Crystal & System & Functional & Remark & EA [eV] \\
\hline
ZrHfS₄ & 2D sheet, uniaxial strain εxx = +2.4%, x ∥ shortest lattice vector & LDA & - & 5.49 \\
W₂Se₃S & 2D sheet, uniaxial strain εxx = +1%, x ∥ shortest lattice vector & HSE06@PBE & - & 3.36 \\
SnSiSSe3 & sheet, on the lattice of SnGeSSe3 & HSE06 & doubtful & 5.59 \\
BiSbTe3 & sheet & HSE06@PBE & - & 4.21 \\
O₃Br & 2D sheet & vdW-DF-C09 & - & 7.33 \\
TiMnCl₆ & 2D sheet & PBE & - & 5.52 \\
SnSSe & 2D sheet, biaxial in-plane strain ε = +1% & RPBE+D3+SOC & doubtful & 5.21 \\
Sn₂GeMgO₄ & 2D sheet & HSE06@PBE & doubtful & 1.96 \\
Sb₂Se₃ & 2D sheet & PBEsol & - & 4.45 \\
Ga₂SeS & 2D sheet & PBE+D3(BJ) & doubtful & 3.69 \\
Sb2Te3 & sheet & LDA & - & 4.38 \\
GeSSe & 2D sheet & HSE06+SOC & doubtful & 5.80 \\
GaTe & 2D sheet, biaxial in-plane strain ε = -2% & PBEsol & - & 3.76 \\
GeSe2 & sheet, +3.2% biaxial strain in its plane & r2SCAN & - & 5.90 \\
As2Te3 & sheet, +2.4% biaxial strain in its plane & WC & - & 4.39 \\
MoTe2 & sheet & PBE & - & 3.79 \\